Simulation summary

Calculations on the reaction HCOOH* → CHOH* + O* on Ru(10-15) precovered with 1.2 DMBD per nm² (1.69 nm² cell, dmbd: 2,3-dimethylbutadiene) with harmonic transition-state theory on r2SCAN+rVV10//rev-vdW-DF2 (remark: the same calculation in rev-vdW-DF2 missed its lab check on clean surfaces' barriers; any barrier to entering the layer is left out) yield a log10 of the reaction probability per collision from the gas (300 °C, if the layer doesn't block it) of 0.0. With harmonic transition-state theory on RPBE//rev-vdW-DF2, we obtain for the breakup of surface-bound CH3OH into adsorbed CH3 and OH fragments on the (321) face of molybdenum already carrying 1.2 C6H6 per square nanometer (lateral cell area: 1.67 nm²) (remark: any barrier to entering the layer is left out) a log10 of the reaction probability per collision from the gas (300 °C, if the layer doesn't block it) of -5.6. With harmonic transition-state theory on rev-vdW-DF2, we obtain for the surface reaction (CH3)2NNH2* → CH3N(CH2)NH2* + H* on the (111) face of iridium at an initial methylcyclopentadienyl (MeCp) coverage of 1.9 nm⁻² (lateral cell area: 1.61 nm²) (remark: this method missed its lab check on clean surfaces' barriers; any barrier to entering the layer is left out; may be too fast, as any rise to the separated fragments isn't counted) a log10 of the reaction probability per collision from the gas (300 °C, if the layer doesn't block it) of -0.3. Calculations on the surface reaction CH3CH2OH* → CH3CH2O* + H* on the (111) face of rhodium at an initial methylcyclopentadienyl (MeCp) coverage of 1.9 nm⁻² (lateral cell area: 1.57 nm²) with harmonic transition-state theory on optB88-vdW//rev-vdW-DF2 (remark: the same calculation in rev-vdW-DF2 missed its lab check on clean surfaces' barriers; any barrier to entering the layer is left out) yield a log10 of the reaction probability per collision from the gas (300 °C, if the layer doesn't block it) of -1.6.